gas-phase protolysis Si(CH3)3(N(CH3)2) + HCOOH → Si(CH3)2(N(CH3)2)(OCHO) + CH4 / ωB97X-D3(BJ) / reacting Si-C bond length in reactant 1: 1.87 Å / Mayer bond order of the reacting Si-C bond in the first reactant: 1.13 / Si partial charge in the first reactant (Hirshfeld scheme): 0.41 e / reacting H-O bond distance in reactant 2: 0.97 Å / H-O Mayer BO (reacting bond, reactant 2): 0.95
low-density a-InGaZnO₄ (ρ = 4.75 g/cm³), In atom (bonded to 5 O; 3.44 Å from the defect) at interstitial H (charge -1; as a hydroxyl; nearest metals Ga at 2.5 Å, Zn at 2.7 Å, In at 2.8 Å, In at 3.1 Å and In at 3.1 Å) / LAK on r2SCAN geometries (remark: such values missed their lab check, which had only other elements; a learned potential made the glass; metals trap two of the electrons, and in HSE06 such forms are almost never as stable as charge +1; includes a lasting rearrangement of the glass) / QCC C_Q for In-115: 362 MHz
amorphous Si3N4 with 4.3 F and 4.3 NH per nm², etch step (*N)SiF3 + HF(g) + NH3(g) → *NH + NH3(g) + SiF4(g) (HF breaking the last Si-N back bond, with NH3 as the proton's relay; once the site has reacted with 2 HF), at the Si that starts bonded to F at 1.57, F at 1.58, F at 1.58 and N at 1.67 Å, whose 1.67 Å bond breaks, 1.16 nm² cell / HSE06-D3(BJ)//r2SCAN+rVV10 (remark: its edge-sharing tetrahedra may be unusually reactive; one patch of a glass that a learned potential made; one site of one small amorphous model; the surface is metastable, as it has a lower form) / calculated Eg (thin slab with surface states, after the step, any gaseous product desorbed): 5.07 eV / vacuum-referenced energy of the slab's highest occupied state after reaction and desorption of any volatile product: -6.41 eV / lowest unoccupied orbital energy ε_LUMO of the slab relative to E_vac (post-step, any volatile product removed): -1.34 eV
SeO₃ → SeO₂ + O (gas phase) / r2SCAN-D4//ωB97X-D3(BJ) (remark: not checked against measurements) / bond strength (BDE, 0 K): 2.23 eV
a-InGaZnO (In:Ga:Zn = 2:2:1), O atom (bonded to 1 In and 2 Ga; 3.37 Å from the defect) at interstitial H (charge +1; as a hydroxyl; nearest metals Zn at 2.4 Å, In at 2.6 Å, In at 2.7 Å, Zn at 2.8 Å and Ga at 2.9 Å) / LAK on r2SCAN geometries (remark: such values missed their lab check; a learned potential made the glass) / ¹⁷O C_Q: 5.24 MHz
CH₃-functionalized α-cristobalite SiO₂(101) with 4.9 Si–CH₃ sites/nm², F atom (bonded to Si of the surface) of reacted XeF2 (split into CH3FXe (with CH3 from the slab, with no bond to the surface) and F (on Si)), adsorbed at an areal density of 0.61/nm² / r2SCAN ΔSCF on r2SCAN+rVV10 geometries (remark: its lab check passed, but had no case like this; other products may be lower) / F 1s binding energy (referenced to the vacuum level of the adsorbate-free surface, calibrated to one measured line): 691.70 eV
gaseous BFI, name: fluoroiodoboron / ωB97M-V without VV10//ωB97X-D3(BJ) / molecular dipole moment: 0.11 D
the reaction Ru(dmbd)(CO)3* + O* → Ru(CH3C(CH2)C(CH2)CH2)(CO)3* + OH* on Ru(10-15), dmbd: 2,3-dimethylbutadiene / harmonic transition-state theory on rev-vdW-DF2 (remark: this method missed its lab check on barriers; the barrier may be too low, as DFT didn't follow the whole path; a much lower path may exist) / 200 °C forward rate constant per site at unit coverages, log10(k/s⁻¹): -10.4 / 300 °C forward rate constant per site at unit coverages, log10(k/s⁻¹): -6.3 / 400 °C forward rate constant per site at unit coverages, log10(k/s⁻¹): -3.4 / 300 °C reverse rate constant per site at unit coverages, log10(k/s⁻¹): -13.2
thermal ALD of Mo on Mo(321) from Mo((CH3)3CN)2(N(CH3)2)2, then O2, doses: 10 Pa for 2 s then 100 Pa for 10 s, with 5 s purges / a mean-field microkinetic model on r2SCAN+rVV10//rev-vdW-DF2 (worse than guessing on published processes) (remark: this model missed its lab check; every site acts as a step edge in the model; the model has no sink for the precursor's carbon, so any that stays limits growth; saturation is unsure, as dense layers rebuild the surface) / bottom of the ALD process temperature window, scan of 50–400 °C: 400 °C
the reaction Al(N(CH3)2)(C2H5)2* → Al(N(CH3)2)(C2H5)* + C2H5* on Al-terminated Al3Ta(110) / r2SCAN+rVV10//rev-vdW-DF2 (remark: the same calculation in rev-vdW-DF2 missed its lab check; no saddle was found on the path; the top lies below the separated reactants or products) / proposed-path barrier height above the adsorbed initial state: 0.17 eV / E_max(proposed path) − E(gas-phase reactant): -2.17 eV
SiO₂/Si(001) interface (model 2), Si dangling bond (backed by three Si, a model of the Pb1 centre) near the interface, 1.1 Å into the Si from interface 2, total charge +1, reaction: Si-H + H in a bond of the channel → bare Si + H2 / HSE06 + transition-state theory with a kT/h prefactor (remark: one path at one site in one model; an end point may not be fully relaxed; this method missed its lab check) / log10(kf/s⁻¹) with zero-point energy correction at 125 °C: 2.6 / log10(kf/s⁻¹) with zero-point energy correction at 400 °C: 7.1 / log10 kr (s⁻¹, ZPE-corrected, T = 125 °C): 7.9 / log10 kr (s⁻¹, ZPE-corrected, T = 400 °C): 10.2
OH-terminated m-HfO₂(1̄11) (terminal OH: 2.3 nm⁻², bridging OH: 2.3 nm⁻²), C atom (bonded to 2 H, C and Zn) of intact adsorbed ZnEt2, adsorbed at an areal density of 0.76/nm² / r2SCAN ΔSCF on r2SCAN+rVV10 geometries (remark: its lab check passed, but had no case like this) / C 1s binding energy (referenced to the vacuum level of the adsorbate-free surface, calibrated to one measured line): 288.36 eV